Interstitial C in zinc blende GaAs [F-43m] (charge +1, C2v symmetry, local vibrational mode: the 2nd highest of 2) was studied in HSE06 at r²SCAN's lattice, where its harmonic vibrational frequency (64-site supercell, single k-point) equals 776 cm⁻¹.

Within r²SCAN+rVV10, the band of the bend of GeH bonded to three Ge (8 modes per cell) at the reacting site after the step Ge-H* + SiMe3(NMe2) → Ge-SiMe3* + HNMe2 on (111) face of germanium with one hydrogen atom chemisorbed on each outermost atom (1.2 nm² supercell) (remark: the product may have lower forms) is found to have a harmonic vibrational frequency (intensity-weighted average) of 596 cm⁻¹ and a ν̃_harm with H replaced by ²H of 425 cm⁻¹.

Within DFT-PBEsol, the band of the symmetric C-H stretch of CH3 bonded to C (mixed with the symmetric C-H stretch of CH2 bonded to C and N; 2 modes per cell) at the reacting site after the step O-SiMe3* + SiH2(NEt2)2 → O-SiH2(NEt2)* + SiMe3(NEt2) (earlier: SiMe3(NMe2) binds at O-H and loses NMe2 as HNMe2) on α-cristobalite SiO$_2$(101) slab bearing 4.9 single silanols (≡Si-OH) per square nanometer of surface (1.6 nm² supercell) (remark: such values missed their lab check in r2SCAN+rVV10; the product may have lower forms) is found to have a harmonic vibrational frequency (intensity-weighted average) of 2952 cm⁻¹.

The Li-H pair (Li$_\text{Ga}$–H$_\text{i}$) in monoclinic Ga$_2$O$_3$ (charge 0, at a 4-fold site of Ga, C1 symmetry, local vibrational mode: the highest of 2, mainly a stretch of O-H) was studied in HSE06 at r²SCAN's lattice, where its mode frequency (harmonic) equals 3744 cm⁻¹.

The band of the antisymmetric Mo-C stretch of CH2 bonded to three Mo (one mode per cell) at the reacting site after the step Me* → CH2* + H* (earlier: Me is adsorbed alone) on bare Mo(110) (1.1 nm² cell) was studied in r²SCAN+rVV10 (remark: such values missed their lab check in r2SCAN+rVV10; the product may have lower forms), where its harmonic normal-mode frequency equals 384 cm⁻¹ and its ν̃_harm with H replaced by ²H equals 346 cm⁻¹.

The La-H pair (La$_\text{Hf}$–H$_\text{i}$) in monoclinic HfO$_2$ [P2$_1$/c] (charge -2, C1 symmetry, local vibrational mode: the 3rd highest of 3) was studied in HSE06 at r²SCAN's lattice, where its harmonic vibrational frequency (96-site supercell, single k-point) equals 980 cm⁻¹.

The band of the symmetric Mo-O stretch of O bonded to In and Mo (one mode per cell) at the reacting site after the step O-H* + MoO2Cl2 → O-MoO2Cl* + HCl on hydroxyl-terminated bixbyite In$_2$O$_3$(111) with 3.4 bridging OH groups per square nanometer (1.8 nm² supercell) was studied in DFT-PBEsol (remark: such values missed their lab check in r2SCAN+rVV10; noisy force constants; the product may have lower forms), where its harmonic normal-mode frequency equals 948 cm⁻¹.

The P-vacancy pair (P$_\text{N}$–V$_\text{N}$) in wurtzite GaN (charge 0, Cs symmetry, local vibrational mode: the highest of 3, mainly a stretch of Ga-P, in a phonon gap) was studied in DFT-r2SCAN (remark: its lab check passed, but had no case like this), where its mode frequency (harmonic) equals 466 cm⁻¹.

The band of the antisymmetric Si-C stretch of CH3 bonded to Si (mixed with the rock of CH3 bonded to Si; skeletal bend at Si bonded to two C and two N; the higher in wavenumber of 2 such; one mode per cell) at the reacting site after the step N-H* + SiMe3(NMe2) → N-SiMe2(NMe2)* + CH4 on β-Si3N4(0001) with 6.0 NH2 and 6.0 NH per nm² (1.5 nm² cell) was studied in rev-vdW-DF2 (remark: such values missed their lab check in r2SCAN+rVV10; the product may have lower forms), where its harmonic normal-mode frequency equals 766 cm⁻¹.

Within DFT-PBEsol, the band of the skeletal bend at C bonded to three C and Pt (mixed with the skeletal bend at Pt bonded to seven C and two Ru; skeletal bend at CH bonded to two C and Pt; the lower in wavenumber of 2 such; one mode per cell) at the reacting site after the step Pt(MeCp)Me3 → Pt(MeCp)Me2* + Me* on Ru(0001), with a quarter layer of O in hcp hollows (2×2) (1.0 nm² cell) (remark: such values missed their lab check in r2SCAN+rVV10; the product may have lower forms) is found to have a harmonic normal-mode frequency of 324 cm⁻¹.

Within r²SCAN+rVV10, a gain peak (mostly the C-C stretch of C bonded to three C and Ru) in the infrared difference spectrum (after less before, reacting groups only, field normal to the surface, 20 cm-1 line width) of the step Ru(dmbd)(CO)3 → Ru(dmbd)(CO)2* + CO* (dmbd = 2,3-dimethylbutadiene) on bare W(110) surface (1.1 nm² supercell) (remark: such values missed their lab check in r2SCAN+rVV10; the product may have lower forms) is found to have a harmonic normal-mode frequency of 1422 cm⁻¹.

The band of the less bonded S-H stretch of hydrogen-bonded SH2 bonded to Zn (one mode per cell) on sphalerite-type ZnS(110) with a 2:1 mix of molecular and dissociated (SH + H) H$_2$S, totaling one molecule per surface Zn (1.2 nm² supercell) was studied in DFT-PBEsol, where its harmonic normal-mode frequency equals 2221 cm⁻¹.

Within PBEsol at r²SCAN's lattice, C on Si's site next to N on C's site in 3C-SiC [F-43m] (3C polytype, charge 0, C3v symmetry, local vibrational mode: the only one, mostly of atoms other than the defect's C and N, 2-fold degenerate, in a phonon gap) (remark: its lab check passed, but had no case like this) is found to have a mode frequency (harmonic) of 698 cm⁻¹.

The C-W pair (C$_\text{O}$–W$_\text{Hf}$) in hafnium zirconium oxide HfZrO$_4$ [Pc] (polar orthorhombic phase, Hf and Zr in alternate (001) planes, charge -1, at a 3-fold site of O, C1 symmetry, local vibrational mode: the only one, mainly a stretch of W-C) was studied in RPBE at r²SCAN's lattice (remark: its lab check passed, but had no case like this), where its mode frequency (harmonic) equals 1002 cm⁻¹.

The C-C pair (C$_\text{Al}$–C$_\text{Al}$) in alpha-Al$_2$O$_3$ (charge +4, Ci symmetry, local vibrational mode: the highest of 6, shared by the defect's C and C) was studied in DFT-r2SCAN (remark: its lab check passed, but had no case like this), where its mode frequency (harmonic) equals 1499 cm⁻¹ and its harmonic frequency with both ¹²C atoms of the defect replaced by ¹³C equals 1457 cm⁻¹.

The band of the In-O stretch of OH bonded to Ga and In (mixed with the skeletal bend at OH bonded to Ga and In; skeletal bend at Mo bonded to Cl and four O; one mode per cell) at the reacting site before the step O-MoO2Cl* + H2O → O-MoO2(OH)* + HCl (earlier: MoO2Cl2 binds at O-H and loses Cl as HCl) on a-InGaZnO$_4$ terminated by OH at an areal density of 6.9 nm⁻² (1.2 nm² supercell) was studied in r²SCAN+rVV10 (remark: such values missed their lab check in r2SCAN+rVV10; one small patch, and a learned potential made the glass; less sure, as it couples to atoms that were held), where its harmonic normal-mode frequency equals 407 cm⁻¹ and its ν̃_harm with H replaced by ²H equals 402 cm⁻¹.

Within DFT-r2SCAN, N on O's site next to a vacancy of Sc in cubic Sc2O3 [Ia-3] (charge +4, C1 symmetry, local vibrational mode: the 4th highest of 5 found about its light atoms) (remark: its lab check passed, but had no case like this) is found to have a mode frequency (harmonic) of 776 cm⁻¹ and a harmonic wavenumber after ¹⁴N → ¹⁵N isotopic substitution at the defect N atom of 762 cm⁻¹.

The band of the bend of SiH bonded to Cl and two Ir (the lower in wavenumber of 2 such; one mode per cell) at the reacting site before the step SiH2Cl* → SiH2* + Cl* (earlier: SiH2Cl2 dissociates at its bond to Cl) on bare Ir(111) surface (1.0 nm² supercell) was studied in r²SCAN+rVV10 (remark: such values missed their lab check in r2SCAN+rVV10; one H had left the Si atom beforehand, which the equation doesn't show), where its harmonic normal-mode frequency equals 602 cm⁻¹ and its ν̃_harm with H replaced by ²H equals 438 cm⁻¹.

Within DFT-r2SCAN, the Al-Hf pair (Al$_\text{Y}$–Hf$_\text{Y}$) in cubic Y$_2$O$_3$ (charge -1, C1 symmetry, local vibrational mode: the highest of 2 found about its light atoms, mainly a stretch of O-Al) (remark: its lab check passed, but had no case like this) is found to have a mode frequency (harmonic) of 743 cm⁻¹ and an ω$_{harm}$ (¹⁶O→¹⁸O, one O at 1.76 Å from defect Al) of 719 cm⁻¹.

Within DFT-PBEsol, the band of the Ge-Si stretch of SiH bonded to two Cl and Ge (one mode per cell) at the reacting site after the step SiH2Cl2(g) → SiHCl2* + H* (at two bonded surface atoms (bare Ge and bare Ge)) on otherwise hydrogen-covered silicon (110) face (1.3 nm² supercell) (remark: the product may have lower forms) is found to have a harmonic normal-mode frequency of 322 cm⁻¹.

Mg on Ga's site next to Si on Ga's site in zinc-blende GaP [F-43m] (charge 0, Cs symmetry, local vibrational mode: the 2nd highest of 4 found about its light atoms) was studied in HSE06 at r²SCAN's lattice, where its harmonic vibrational frequency (64-site supercell, single k-point) equals 464 cm⁻¹.

Within RPBE at r²SCAN's lattice, the N-N pair (N$_\text{O}$–N$_\text{O}$) in rhombohedral LaAlO$_3$ (charge +1, C1 symmetry, local vibrational mode: the only one found about its light atoms, mainly a stretch of N-N) (remark: its lab check passed, but had no case like this) is found to have a mode frequency (harmonic) of 998 cm⁻¹.

Within DFT-r2SCAN, the H-H pair (H$_\text{i}$–H$_\text{i}$) in zinc telluride ZnTe [F-43m] (charge 0, nearly D2d symmetry, local vibrational mode: the highest of 4, mainly a stretch of H-H) is found to have a mode frequency (harmonic) of 4229 cm⁻¹, a harmonic vibrational frequency (64-site supercell, single k-point) of 4245 cm⁻¹ and a wavenumber ν̃ in the harmonic approximation for ²H on both H sites of the defect of 2992 cm⁻¹.